Computed values

[r2SCAN+rVV10] M-phase (P21/c) HfO2 (001) film with 6 layers of metal ions and vacuum on both sides, 2×1 cell, bare, doped with 1 Ti for Hf per 53 Å² cell, dopants in the outermost cation layer (remark: not checked against measurements): mean effective coordination number (ECoN) of Ti = 4.2, mean titanium bond length ⟨d⟩ = 1.895 Å, mean net atomic charge of Ti from Bader analysis = 2.26 e, average bond vector change in regions remote from the dopants = 0.00 Å
[r2SCAN+rVV10] slab model of the orthorhombic Pca21 Hf0.5Zr0.5O2 (100) surface (free-standing, 6 cation layers), polar axis c, Hf and Zr in alternate planes, 1×2 cell, bare, doped with 1 Ti for Hf per 51 Å² cell, dopants in the middle layers (remark: not checked against measurements; the doped film is only metastable): mean effective coordination number (ECoN) of Ti = 4.4, mean titanium bond length ⟨d⟩ = 1.891 Å, mean net atomic charge of Ti from Bader analysis = 2.30 e, average bond vector change in regions remote from the dopants = 0.14 Å